Calculated properties

Task: estimate the DFT-LDA result for AlN (wurtzite), Zn content 33.3% and Ta content 16.7% of cation sites (stress-free, Al$_{24}$Zn$_{16}$Ta$_8$N$_{48}$ SQS supercell, one configuration, monodomain) (remark: not checked against measurements; linear only in small strains).
Answer: elastic constant C$_{11}$ 298 GPa, elastic constant C$_{12}$ 143 GPa, elastic constant C$_{13}$ 127 GPa, elastic constant C$_{33}$ 219 GPa and elastic constant C$_{44}$ 79 GPa

Task: estimate the GGA-PBEsol result for AlN (wurtzite), Ca content 8.33% and Zr content 8.33% of cation sites ((0001) film, ε$_{xx}$ = ε$_{yy}$ = -2%, single SQS cell (Al$_{40}$Ca$_4$Zr$_4$N$_{48}$), single ferroelectric domain) (remark: not checked against measurements).
Answer: elastic constant C$_{11}$ 327 GPa, elastic constant C$_{12}$ 153 GPa, elastic constant C$_{13}$ 120 GPa, elastic constant C$_{33}$ 311 GPa and elastic constant C$_{44}$ 80 GPa

Task: estimate the HSE result for AlN (wurtzite), B content 4.17% and Gd content 4.17% of cation sites (stress-free, Al$_{44}$B$_2$Gd$_2$N$_{48}$ SQS supercell, one configuration, monodomain) (remark: not checked against measurements).
Answer: elastic constant C$_{11}$ 380 GPa, elastic constant C$_{12}$ 140 GPa, elastic constant C$_{13}$ 116 GPa, elastic constant C$_{33}$ 365 GPa and elastic constant C$_{44}$ 113 GPa

Task: estimate the r2SCAN+rVV10 result for AlN (wurtzite), Zn content 16.7% and Ge content 16.7% of cation sites (stress-free, Al$_{32}$Zn$_8$Ge$_8$N$_{48}$ SQS supercell, one configuration, monodomain) (remark: not checked against measurements).
Answer: elastic constant C$_{11}$ 371 GPa, elastic constant C$_{12}$ 134 GPa, elastic constant C$_{13}$ 102 GPa, elastic constant C$_{33}$ 381 GPa and elastic constant C$_{44}$ 104 GPa

Task: estimate the GGA-PBEsol result for gadolinium-doped wurtzite GaN (50% of cation sites) (stress-free, Ga$_{24}$Gd$_{24}$N$_{48}$ SQS supercell, one configuration, monodomain) (remark: not checked against measurements).
Answer: elastic constant C$_{11}$ 172 GPa, elastic constant C$_{12}$ 113 GPa, elastic constant C$_{13}$ 109 GPa, elastic constant C$_{33}$ 162 GPa and elastic constant C$_{44}$ 55 GPa

Q: What does DFT-LDA give for wurtzite AlN with B on 8.33% of the cation sites ((0001) film at -3% biaxial strain, one quasi-random Al44B4N48 cell, single domain) (remark: not checked against measurements)?
A: The elastic constant C$_{11}$ is 476 GPa, the elastic constant C$_{12}$ is 197 GPa, the elastic constant C$_{13}$ is 123 GPa, the elastic constant C$_{33}$ is 471 GPa and the elastic constant C$_{44}$ is 108 GPa.

Task: estimate the DFT-LDA result for polar orthorhombic (Pca21) ZrO2 with Ce on 6.25% of the cation sites (stress-free, one quasi-random Zr30Ce2O64 cell, single domain, axis 1 the long one and 3 along the polarization as counted from fluorite) (remark: not checked against measurements).
Answer: elastic constant C$_{11}$ 389 GPa, elastic constant C$_{22}$ 388 GPa, elastic constant C$_{33}$ 369 GPa, elastic constant C$_{23}$ 136 GPa, elastic constant C$_{13}$ 131 GPa and elastic constant C$_{12}$ 165 GPa

Task: estimate the GGA-PBEsol result for polar orthorhombic (Pca21) ZrO2 ((011) film at -2% biaxial strain, single domain, axis 1 the long one and 3 along the polarization as counted from fluorite) (remark: not checked against measurements).
Answer: elastic constant C$_{11}$ 420 GPa, elastic constant C$_{22}$ 406 GPa, elastic constant C$_{33}$ 375 GPa, elastic constant C$_{23}$ 139 GPa, elastic constant C$_{13}$ 137 GPa and elastic constant C$_{12}$ 178 GPa